First-principles data

An O atom (bonded to 3 In and 1 Ga; 2.97 Å from the defect) at an O vacancy holding two H (charge +2; as one H on metal and a hydroxyl; the missing O was bonded to 1 In and 2 Ga; nearest metals Ga at 1.9 Å, In at 2.2 Å, Ga at 2.5 Å, Ga at 2.8 Å and Ga at 3.6 Å) in amorphous oxide of In and Ga in the atomic ratio 1:2 was studied in LAK on r2SCAN geometries (remark: such values missed their lab check; a learned potential made the glass), where its ¹⁷O quadrupole coupling C_Q (eQV_zz/h) equals -1.38 MHz.
the protolytic elimination of HCl from Nb(OH)Cl4 + H2O to form Nb(OH)2Cl3 in the gas phase was studied in PBE0-D3(BJ)//ωB97X-D3(BJ) (remark: the same calculation in ωB97M-V missed its lab check on transition metals' reaction enthalpies), where its heat of reaction ΔH at 298 K equals 0.2 kJ/mol.
Within r2SCAN with semicore states, an O atom (bonded to 2 Ga and 1 Zn at 1.84 to 1.97 Å) (the higher in coupling of 2 such) in amorphous oxide of Ga and Zn in the atomic ratio 1:1 (quenched structure 3, no defects) (remark: such values missed their lab check; a learned potential made the glass) is found to have a ¹⁷O quadrupole coupling C_Q (eQV_zz/h) of 6.00 MHz.
Within rev-vdW-DF2//r2SCAN+rVV10, the ligand transfer F* + BCl3 → Cl* + BFCl2, which hands Cl to a top Ga atom (originally bonded to 3 F and 2 O) on fluorinated β-Ga2O3(010), with 11.6 F per nm² (1.37 nm² cell) (remark: not checked against measurements; the ligand ends on another atom; the surface is metastable, as it has a lower form) is found to have a reaction energy ΔE = E(separated products) − E(separated reactants) of -0.89 eV.